Computed values

DFT-PBE predicts that AuBr in P63mc (remark: doubtful: it includes the strain energy of another functional's geometry) has a total-energy difference E − E_I41/amd of 247.6 meV atom⁻¹.